First-principles data

r2SCAN+U run on MnZr(BO3)2 (01-12) in R-3, no. 148, outermost layer half a layer of O, subsurface half a layer of B2O2, half a layer of O and MnZr finished: tensile surface stress averaged over directions = 0.7 N/m
r2SCAN+rVV10 run on Ba3Al2As4 (011) in Pnma, no. 62, outermost layer Ba, subsurface As finished: tensile surface stress averaged over directions = 0.3 N/m
r²SCAN run on Hf6CN2 (10-10) in P-31m, no. 162, outermost layer Hf2N, subsurface Hf2C finished: tensile surface stress averaged over directions = 1.7 N/m
r²SCAN run on MnCo3Ga2 (0001) in P-3m1, no. 164, outermost layer half a layer of Ga, subsurface Co and Ga finished: tensile surface stress averaged over directions = 0.7 N/m
r²SCAN run on B2 RhBe (110), outermost layer RhBe, subsurface RhBe finished: tensile surface stress averaged over directions = 2.6 N/m
r²SCAN run on Zr4NiP (101) in P4/mcc, no. 124, outermost layer 2 Zr, subsurface NiP finished: tensile surface stress averaged over directions = 2.1 N/m
r²SCAN run on NbNi3 (100) in Pmmn, no. 59, outermost layer NbNi3, subsurface NbNi3 finished: tensile surface stress averaged over directions = 2.7 N/m
r²SCAN run on Sr2RuIrO6 (11-20) in R-3, no. 148, outermost layer 2 O, subsurface O finished: tensile surface stress averaged over directions = 0.5 N/m
r2SCAN+U run on Sr2Ti6O13 (20-1) in C2/m, no. 12, outermost layer O, subsurface O and Sr finished: tensile surface stress averaged over directions = 0.1 N/m
r²SCAN run on HoCuAl in P-62m, (10-10) surface, ending in Ho over Cu finished: tensile surface stress averaged over directions = 1.0 N/m
r2SCAN+rVV10 run on CsEuBr3 in Pnma, (001) surface, ending in 2 Br over Br finished: tensile surface stress averaged over directions = 0.0 N/m
r²SCAN run on SRO (001) in C2/m, no. 12, outermost layer Sr, subsurface O finished: tensile surface stress averaged over directions = 1.7 N/m